First-principles data

We ran hybrid DFT (HSE06) on a Ga–N defect pair (Ga_As–N_As) in cubic gallium(III) arsenide (charge 0, spin 1, about Cs symmetry, nucleus: As with 4 Ga at 2.45 to 2.52 Å, 3.91 Å from the atom with the most spin, mean of 2 alike) (remark: the ground state is unsure; the isotropic part lacks core polarization; in a test radical the isotropic part was over 25% off the all-electron value) and found that its smallest-magnitude principal value of the ⁷⁵As hyperfine tensor is 7.84 MHz, its principal HFCC A(⁷⁵As), intermediate in magnitude is 8.95 MHz and its arsenic-75 hyperfine tensor eigenvalue with the largest absolute value is 39.9 MHz.